Simulation summary

* Be6Cu2Pd [Imma, orthorhombic]: r²SCAN+rVV10 computed band gap 0.00 eV
* AcOI [P4/nmm]: r²SCAN+rVV10 shear modulus 23 GPa, Young's modulus 55 GPa
* GaInO3 [Pnma, orthorhombic]: r²SCAN density 7.35 g/cm³, energy above competing phases 58 meV/atom, cohesive energy 4.66 eV/atom
* TiSiS [P4/nmm]: r²SCAN+rVV10 bulk modulus 142 GPa